When the Na_i-Zn_Si complex in Si (elemental silicon) (charge 0, spin 1/2, about Cs symmetry, nucleus: Si with 4 Si at 2.35 to 2.36 Å, 6.05 Å from the atom with the most spin, mean of 2 alike) is calculated with r²SCAN on HSE06 geometries (remark: probably depends on the cell's size), the net spin on the atom (in its Voronoi cell) is 0.024 electrons.

We ran DD-PBE0 on HSE06 geometries on the Sr_Hf-N_O complex in o-hafnium(IV) oxide (Pca21) (charge 0, spin 1/2, on the O site with 3 Hf at a mean 2.10 Å, about C1 symmetry, nucleus: Hf with 7 O at 1.99 to 2.66 Å and 1 N at 2.17 Å, 2.17 Å from the atom with the most spin) (remark: the electron may be partly the host's own) and found that its net spin on the atom (in its Voronoi cell) is -0.003 electrons.

We ran HSE06 on Mo_Si in 3C-carborundum (F-43m) (3C polytype, charge 0, spin 1, about Td symmetry, nucleus: Si with 4 C at 1.87 to 1.89 Å, 3.12 Å from the atom with the most spin, mean of 12 alike) and found that its net spin on the atom (in its Voronoi cell) is 0.018 electrons, its net s spin on the atom (in its PAW sphere) is 0.005 electrons, its net p spin on the atom (in its PAW sphere) is 0.008 electrons and its net d spin on the atom (in its PAW sphere) is 0.001 electrons.